Computed values

compound & method & remark & migration barrier of the pair of substitutional P and a vacancy on Ir sites (along [1-10]) [eV] & migration barrier of the pair of substitutional P and a vacancy on Ir sites (along [33-2]) [eV] & migration barrier of the P interstitial or interstitialcy (along [1-10]) [eV] & migration barrier of the P interstitial or interstitialcy (along [33-2]) [eV] \\
\hline
P migration along the fcc Ir Σ11 (113)[1-10] symmetric tilt GB & r2SCAN meta-GGA & this method missed its lab check & 1.83 & 2.24 & 2.28 & 2.99 \\